[r²SCAN+rVV10] PtTi2Te6 (P-31m): E_exf = 18.9 meV Å⁻², exfoliation energy = 79 meV atom⁻¹, E_exf (lower-energy stacking) = 19.8 meV Å⁻², monolayer density of states at the Fermi level = 0.46 per eV per atom, single-layer work function Φ = 4.64 eV
[r²SCAN+U] WOF3 (P212121), (001) surface, ending in half a plane of F over W, OF, OF, W, 4 F and W: surface energy σ = 0.42 J/m2
[HSE06] Sr2NiMoO6 (I4/m), (001) surface, ending in Sr2O2 over NiMoO4, from the bulk band edges: IP = 5.01 eV
[r²SCAN with HSE06 band edges] barium tetratitanate (Pmmn), Ti_{i} center, at the chemical potential limit most favorable to the defect (remark: further charges may be stable): defect formation energy ΔHD,q (q = +4, EF = EV) = -12.22 eV, defect formation energy ΔHD,q (q = +3, EF = EV) = -9.01 eV, defect formation energy ΔHD,q (q = +2, EF = EV) = -5.54 eV, defect formation energy ΔHD,q (q = +1, EF = EV) = -1.77 eV, defect formation energy ΔHD,q (q = 0, EF = EV) = 2.05 eV
[HSE06] ordered CdSe0.2S0.8(01-120) slab (R3m), terminated by Cd5SeS4 over Cd5SeS4, from the bulk band edges: IP = 6.28 eV
[r²SCAN] Cu2HgGeSe3S(11-1) slab (Cm), terminated by half a plane of Hg over S and, on the other side, terminated by half a plane of Hg over Se: surface energy averaged over both terminations = 0.40 J/m2, isotropic part of the mean tensile surface stress = -0.3 N/m
[r²SCAN] LaAg(SeO4)2(010) slab (P-1), terminated by O over O and AgO: surface energy σ = 0.28 J/m2
[HSE06] HfSe1.5S1.5 (P2_1/m), random alloy: bandgap calculated with spin–orbit coupling (SOC) = 1.53 eV, calculated direct band gap = 1.69 eV, calculated band gap bowing parameter = 0.30 eV
[PBE0] alpha-calcium fluoride, v_{F}-v_{F} pair: trap level Et − Ev (+1/+2) = 6.92 eV, trap level Et − Ev (0/+1) = 7.89 eV, trap level Et − Ev (−1/0) = 8.94 eV
[r²SCAN with HSE06 band edges] Ag2CdSiSe2S2 (C2), In_{Cd} center: number of unpaired electrons per defect of charge +1 = 0.00, number of unpaired electrons per defect of charge 0 = 1, number of unpaired electrons per defect of charge -1 = 0.00
[r²SCAN] Ca2MgMoO6(10-1) slab (P2_1/c), terminated by O over O: O surface-atom displacement along the outward normal, referenced to the slab center = -0.03 Å
[r²SCAN with HSE06 band edges] erbium pyrogermanate (P4_12_12), Cl_{O} center, 8b lattice site, (x, y, z) = (0.06, 0.66, 0.18), growth limit where this defect forms most easily: defect formation enthalpy with the Fermi energy at midgap = 1.35 eV